DFT results

According to r²SCAN on HSE06 geometries, a C_N-C_N pair in h-BN (space group P6_3/mmc) (at the measured lattice, charge +1, spin 1/2, about C2v symmetry, nucleus: B with 2 N at 1.42 to 1.44 Å and 1 C at 1.54 Å, 1.54 Å from the atom with the most spin, mean of 2 alike) (remark: in a test radical the isotropic part was over 25% off the all-electron value) has a ¹¹B Fermi contact term A_iso of -13.6 MHz and an axial part b of the boron-11 hyperfine tensor (where A∥ = a + 2b) of 0.55 MHz.